First-principles data

## Ga3AlN2As2 [Cm, #8], neutral antisite As on the Ga sublattice (site 2 of 3), supercell size: 32 atoms, reference: pure elements
HSE06 results
remark: doubtful: it includes the strain energy of another functional's geometry
formation energy: 2.03 eV